formula & symmetry & case & theory & remark & result \\
\hline
2H-WSe2 & P63/mmc & N on Se's site next to N on Se's site, 2H polytype, at the measured lattice, charge 0, atom: W with 2 N at 2.00 Å and 4 Se at 2.56 to 2.59 Å, 2.0 Å from the defect & r2SCAN ΔSCF & such values missed their lab check, which had only other elements & core-level W 4f binding-energy shift (relative to the perfect crystal) 0.37 eV; initial-state part of the W 4f shift (relative to the perfect crystal) 0.34 eV; final-state (screening) part of the W 4f shift (relative to the perfect crystal) 0.03 eV \\
2H-WS2 & P63/mmc & N on S's site next to interstitial H, 2H polytype, at the measured lattice, charge 0, atom: W with 1 N at 2.10 Å and 5 S at 2.40 to 2.41 Å, 2.1 Å from the defect & PBEsol ΔSCF on r2SCAN geometries & such values missed their lab check, which had only other elements & core-level W 4f binding-energy shift (relative to the perfect crystal) 0.06 eV \\